Computed values

Task: estimate the r2SCAN result for interstitial Cl in amorphous InGaZnO4 (charge -1, as a chloride ion, with Cl bonded to In at 2.57 Å, In at 2.71 Å, In at 2.99 Å) (remark: a learned potential made the glass).
Answer: highest harmonic vibrational frequency of the defect atoms (host fixed) 232 cm-1 and Bader charge of that Cl -0.66 e

Q: What does r2SCAN give for fluorine substituting for oxygen in amorphous indium gallium zinc oxide (In:Ga:Zn = 3:1:2) (charge +1, as a fluoride ion, with F bonded to In at 2.20 Å, In at 2.31 Å, In at 2.41 Å, In at 2.42 Å) (remark: a learned potential made the glass)?
A: The highest harmonic vibrational frequency of the defect atoms (host fixed) is 364 cm-1 and the Bader charge of that F is -0.80 e.

Task: estimate the r2SCAN result for Cl-doped amorphous In-Zn-O (one Cl_O, In:Zn = 2:1) (charge -1, as a chloride ion, with two electrons trapped near it, with Cl bonded to Zn at 2.40 Å, In at 2.70 Å) (remark: a learned potential made the glass; in a larger cell the conduction band may take its electrons; the ion has left its site, so it's more like an interstitial near a neutral vacancy).
Answer: highest harmonic vibrational frequency of the defect atoms (host fixed) 223 cm-1 and Bader charge of that Cl -0.69 e

Task: estimate the r2SCAN result for O interstitial in an amorphous In-Ga mixed oxide (In:Ga = 3:1 by moles of metal) (charge -2, as an oxide ion, with O bonded to In at 2.11 Å, In at 2.15 Å, In at 2.22 Å, In at 2.51 Å) (remark: a learned potential made the glass).
Answer: highest harmonic vibrational frequency of the defect atoms (host fixed) 513 cm-1 and Bader charge of that O -1.28 e

Task: estimate the r2SCAN result for O_i in amorphous In2O3 (charge -2, as an oxide ion, with O bonded to In at 2.06 Å, In at 2.20 Å, In at 2.27 Å, In at 2.45 Å) (remark: a learned potential made the glass).
Answer: highest harmonic vibrational frequency of the defect atoms (host fixed) 557 cm-1 and Bader charge of that O -1.31 e

Task: estimate the r2SCAN result for fluorine substituting for oxygen in amorphous indium gallium zinc oxide (In:Ga:Zn = 1:1:4) (charge -1, as a fluoride ion, with two electrons trapped near it, with F bonded to Zn at 2.01 Å, Zn at 2.07 Å, In at 2.30 Å) (remark: a learned potential made the glass; in a larger cell the conduction band may take its electrons).
Answer: highest harmonic vibrational frequency of the defect atoms (host fixed) 361 cm-1 and Bader charge of that F -0.81 e

Task: estimate the r2SCAN result for nitrogen substituting for oxygen in amorphous indium gallium zinc oxide (In:Ga:Zn = 5:1:6) (charge -1, as a nitride ion, with N bonded to Zn at 1.99 Å, In at 2.06 Å, Zn at 2.12 Å, In at 2.13 Å, Zn at 2.50 Å) (remark: a learned potential made the glass).
Answer: highest harmonic vibrational frequency of the defect atoms (host fixed) 651 cm-1 and Bader charge of that N -1.53 e

Task: estimate the r2SCAN result for interstitial Cl in amorphous In-Zn oxide (In:Zn = 1:3) (charge -1, as a chloride ion, with Cl bonded to Zn at 2.40 Å, Zn at 2.40 Å, Zn at 2.41 Å, Zn at 2.61 Å) (remark: a learned potential made the glass).
Answer: highest harmonic vibrational frequency of the defect atoms (host fixed) 244 cm-1 and Bader charge of that Cl -0.67 e

Q: What does r2SCAN give for chlorine substituting for oxygen in amorphous indium gallium zinc oxide (In:Ga:Zn = 4:1:1) (charge +1, as a chloride ion, with Cl bonded to Zn at 2.48 Å, Ga at 2.54 Å, In at 2.73 Å, In at 2.79 Å) (remark: a learned potential made the glass)?
A: The highest harmonic vibrational frequency of the defect atoms (host fixed) is 260 cm-1 and the Bader charge of that Cl is -0.69 e.

Task: estimate the r2SCAN result for F interstitial in an amorphous In-Zn mixed oxide (In:Zn = 5:1 by moles of metal) (net charge -1, threefold-coordinated fluoride, F–In distances 2.19, 2.25, 2.34 Å) (remark: a learned potential made the glass).
Answer: highest harmonic vibrational frequency of the defect atoms (host fixed) 392 cm-1 and Bader charge of that F -0.80 e

Task: estimate the r2SCAN result for chlorine substituting for oxygen in amorphous indium gallium zinc oxide (In:Ga:Zn = 2:1:2) (charge +1, as a chloride ion, with Cl bonded to Zn at 2.29 Å, Ga at 2.36 Å, Zn at 2.37 Å, In at 2.84 Å) (remark: a learned potential made the glass).
Answer: highest harmonic vibrational frequency of the defect atoms (host fixed) 282 cm-1 and Bader charge of that Cl -0.65 e

Task: estimate the r2SCAN result for Cl interstitial in an amorphous Ga-Zn mixed oxide (Ga:Zn = 2:1 by moles of metal) (charge -1, as a chloride ion, with Cl bonded to Zn at 2.22 Å) (remark: a learned potential made the glass).
Answer: highest harmonic vibrational frequency of the defect atoms (host fixed) 290 cm-1 and Bader charge of that Cl -0.68 e

Q: What does r2SCAN give for one extra H2O molecule (intact or dissociated into two OH groups) in amorphous In-Ga-Zn-O (In:Ga:Zn = 1:3:6) (charge 0, as two hydroxyls, with O bonded to Ga at 1.86 Å, Ga at 1.90 Å, and O bonded to Zn at 1.97 Å, Zn at 2.04 Å, Zn at 2.07 Å) (remark: a learned potential made the glass)?
A: The highest harmonic vibrational frequency of the defect atoms (host fixed) is 3664 cm-1 and the mean atoms-in-molecules (AIM) charge of that oxygen is -1.27 e.

Task: estimate the r2SCAN result for F-doped amorphous In-Ga-O (one F_O, In:Ga = 1:5) (charge -1, as a fluoride ion, with two electrons trapped near it, with F bonded to Ga at 1.94 Å, In at 2.15 Å) (remark: a learned potential made the glass; in a larger cell the conduction band may take its electrons).
Answer: highest harmonic vibrational frequency of the defect atoms (host fixed) 428 cm-1 and Bader charge of that F -0.79 e

Q: What does r2SCAN give for fluorine substituting for oxygen in amorphous indium gallium zinc oxide (In:Ga:Zn = 2:2:1) (charge -1, as a fluoride ion, with two electrons trapped near it, with F bonded to In at 2.08 Å, Ga at 2.13 Å, In at 2.22 Å) (remark: a learned potential made the glass)?
A: The highest harmonic vibrational frequency of the defect atoms (host fixed) is 480 cm-1 and the Bader charge of that F is -0.79 e.

Q: What does r2SCAN give for an additional H2O unit in noncrystalline Ga2O3 (present as the molecule or as two hydroxyl species) (charge 0, as two hydroxyls, with O bonded to Ga at 1.93 Å, Ga at 2.07 Å, Ga at 2.23 Å, and O bonded to Ga at 1.98 Å, Ga at 2.05 Å) (remark: a learned potential made the glass)?
A: The highest harmonic vibrational frequency of the defect atoms (host fixed) is 3792 cm-1 and the mean atoms-in-molecules (AIM) charge of that oxygen is -1.27 e.

Q: What does r2SCAN give for one added water molecule (whole or as two hydroxyls) in amorphous In-Zn oxide (In:Zn = 1:5) (charge 0, as two hydroxyls, with O bonded to Zn at 2.03 Å, Zn at 2.07 Å, In at 2.19 Å, and O bonded to Zn at 1.96 Å, Zn at 1.96 Å) (remark: a learned potential made the glass)?
A: The highest harmonic vibrational frequency of the defect atoms (host fixed) is 3142 cm-1 and the mean atoms-in-molecules (AIM) charge of that oxygen is -1.30 e.

Q: What does r2SCAN give for F on O's site in amorphous In-Zn oxide (In:Zn = 1:2) (charge -1, as a fluoride ion, with two electrons trapped near it, with F bonded to In at 2.21 Å, Zn at 2.40 Å, In at 2.41 Å) (remark: a learned potential made the glass; in a larger cell the conduction band may take its electrons)?
A: The highest harmonic vibrational frequency of the defect atoms (host fixed) is 299 cm-1 and the Bader charge of that F is -0.82 e.

Q: What does r2SCAN give for interstitial Cl in amorphous In-Ga-Zn oxide (In:Ga:Zn = 4:2:3) (charge -1, as a chloride ion, with Cl bonded to Zn at 2.56 Å, In at 2.60 Å, Zn at 2.82 Å, In at 2.98 Å) (remark: a learned potential made the glass)?
A: The highest harmonic vibrational frequency of the defect atoms (host fixed) is 221 cm-1 and the Bader charge of that Cl is -0.69 e.

Q: What does r2SCAN give for chlorine substituting for oxygen in amorphous indium gallium zinc oxide (In:Ga:Zn = 10:1:1) (charge -1, as a chloride ion, with two electrons trapped near it, with Cl bonded to In at 2.61 Å, In at 2.75 Å) (remark: a learned potential made the glass; the ion has left its site, so it's more like an interstitial near a neutral vacancy; in a larger cell the conduction band may take its electrons)?
A: The highest harmonic vibrational frequency of the defect atoms (host fixed) is 230 cm-1 and the Bader charge of that Cl is -0.71 e.

Q: What does r2SCAN give for N on O's site in amorphous Ga-Zn oxide (Ga:Zn = 5:1) (charge -1, as a nitride ion, with N bonded to Ga at 1.89 Å, Ga at 1.90 Å, Ga at 1.99 Å, Ga at 2.18 Å) (remark: a learned potential made the glass)?
A: The highest harmonic vibrational frequency of the defect atoms (host fixed) is 766 cm-1 and the Bader charge of that N is -1.62 e.

Task: estimate the r2SCAN result for F on O's site in amorphous Ga-Zn oxide (Ga:Zn = 1:5) (charge -1, as a fluoride ion, with two electrons trapped near it, with F bonded to Zn at 2.03 Å, Zn at 2.11 Å, Zn at 2.16 Å) (remark: a learned potential made the glass).
Answer: highest harmonic vibrational frequency of the defect atoms (host fixed) 331 cm-1 and Bader charge of that F -0.81 e

Task: estimate the r2SCAN result for F on O's site in amorphous Ga-Zn oxide (Ga:Zn = 1:1) (charge -1, as a fluoride ion, with two electrons trapped near it, with F bonded to Ga at 1.89 Å, Zn at 2.29 Å) (remark: a learned potential made the glass).
Answer: highest harmonic vibrational frequency of the defect atoms (host fixed) 398 cm-1 and Bader charge of that F -0.80 e

Task: estimate the r2SCAN result for F-doped amorphous In-Ga-O (one F_O, In:Ga = 1:2) (charge -1, as a fluoride ion, with two electrons trapped near it, with F bonded to Ga at 2.00 Å, In at 2.24 Å, In at 2.27 Å) (remark: a learned potential made the glass; in a larger cell the conduction band may take its electrons).
Answer: highest harmonic vibrational frequency of the defect atoms (host fixed) 396 cm-1 and Bader charge of that F -0.81 e

Q: What does r2SCAN give for chlorine substituting for oxygen in amorphous indium gallium zinc oxide (In:Ga:Zn = 1:4:1) (charge +1, as a chloride ion, with Cl bonded to Zn at 2.35 Å, Ga at 2.38 Å, In at 2.50 Å) (remark: a learned potential made the glass)?
A: The highest harmonic vibrational frequency of the defect atoms (host fixed) is 294 cm-1 and the Bader charge of that Cl is -0.61 e.

Q: What does r2SCAN give for F_i defect in amorphous In-Ga-Zn oxide, cation ratio In:Ga:Zn = 2:1:1 (charge -1, as a fluoride ion, with F bonded to In at 2.15 Å, Zn at 2.19 Å, Ga at 2.28 Å, In at 2.61 Å) (remark: a learned potential made the glass)?
A: The highest harmonic vibrational frequency of the defect atoms (host fixed) is 410 cm-1 and the Bader charge of that F is -0.82 e.

Task: estimate the r2SCAN result for F-doped amorphous In-Ga-O (one F_O, In:Ga = 2:1) (charge state +1, fluoride ion, bond lengths F–Ga 1.93 Å and F–In 2.35 Å) (remark: a learned potential made the glass).
Answer: highest harmonic vibrational frequency of the defect atoms (host fixed) 359 cm-1 and Bader charge of that F -0.79 e